First-principles data

According to HSE, C on O's site next to Sc on Hf's site in monoclinic HfO2 in P21/c (charge 0, spin 1/2, on the O site with 3 Hf at a mean 2.08 Å, about C1 symmetry, nucleus: Hf with 6 O at 2.01 to 2.29 Å and 1 C at 2.49 Å, 2.49 Å from the atom with the most spin) (remark: the isotropic part lacks core polarization) has an isotropic hyperfine coupling constant of ¹⁷⁷Hf of 82.3 MHz and a dipolar ¹⁷⁷Hf hyperfine coupling constant T (A∥ = a_iso + 2T) of 6.85 MHz.
According to PBEsol on HSE06 geometries, a W_Hf-O_i pair in ordered Hf0.5Zr0.5O2 in Pc (polar orthorhombic phase, Hf and Zr in alternate (001) planes, charge -1, spin 1/2, about C1 symmetry, nucleus: Hf with 7 O at 2.07 to 2.26 Å, 3.6 Å from the atom with the most spin) (remark: hardly checked against measurements for such a metal; the isotropic part lacks core polarization) has an isotropic hyperfine coupling constant of ¹⁷⁷Hf of 9.03 MHz and a dipolar ¹⁷⁷Hf hyperfine coupling constant T (A∥ = a_iso + 2T) of 0.58 MHz.
At the PBEsol on HSE06 geometries level, a B_Si-V_O pair in HfSiO4 in I41/amd (charge 0, spin 1/2, about Cs symmetry, nucleus: Hf with 7 O at 2.10 to 2.29 Å, 3.61 Å from the atom with the most spin) (remark: hardly checked against measurements for such a metal; the orbital term is left out, and may be large; the isotropic part lacks core polarization) shows an isotropic hyperfine coupling constant of ¹⁷⁷Hf of 75.3 MHz and a dipolar ¹⁷⁷Hf hyperfine coupling constant T (A∥ = a_iso + 2T) of 9.87 MHz.